With rMS-RPBEl, we obtain for MnAu [P4/mmm] a calculated band gap of 0.00 eV. Experimentally, MnAu (phase not stated) has a band gap of 0 eV (metallic, no gap). With HSE06, we obtain for Mo5 Nb1 [No. 65] (cell parameters taken from VMo<sub>5</sub>) a calculated band gap of 0.00 eV. Calculations on NaIn2GaBr4 [P2/m] (on the lattice of NaIn2GaI4) with Hartree-Fock yield a calculated band gap of 7.60 eV. With HISS, we obtain for rutile OsO<sub>2</sub> a calculated band gap of 0.00 eV. Calculations on Ag1 Co1 Ir1 Ni1 [No. 25] (uniaxial [010] strain of +1%, laterally clamped) with PBEsol yield a calculated band gap of 0.00 eV. With LDA, we obtain for Cd1 I6 Sr2 [No. 162] a calculated band gap of 2.29 eV. With WC, we obtain for In1 N1 Ti2 [No. 166] a calculated band gap of 0.00 eV. As measured, In1 N1 Ti2 (Cr2AlC type, P63/mmc) has a band gap of 0 eV (a metal, no gap). Calculations on Al1 Ga3 Sc2 Zn4 [No. 21] with r²SCAN yield a calculated band gap of 0.00 eV. With vdW-DF-C09, we obtain for Hf2ZrSnSe8 [C2/m] a calculated band gap of 0.00 eV. With HSE06, we obtain for Ag1 In1 La6 Zn4 [No. 139] (+2.4% [001] uniaxial strain) a calculated band gap of 0.00 eV. Calculations on Au1 In1 Zr1 [No. 216] with r²SCAN yield a calculated band gap of 0.59 eV. Calculations on In2 Sb1 Se1 [No. 123] with HSE06 yield a calculated band gap of 0.00 eV. With HISS, we obtain for CaF2-type PtAl<sub>2</sub> a calculated band gap of 0.00 eV. When it is measured, the band gap is 0 eV (a metal, no gap). Calculations on O3 Y2 [No. 60] (P = 15 GPa) with DD-r2SCANH yield a calculated band gap of 7.23 eV. In experiments on O3 Y2 (Ia-3) at ambient pressure, the band gap is 5.6 eV (approximate value). With rMGGAC, we obtain for Ga1 Nb1 Pd1 [No. 107] a calculated band gap of 0.00 eV. Calculations on Sc3N [P63/mcm] with HSE06 yield a calculated band gap of 0.00 eV.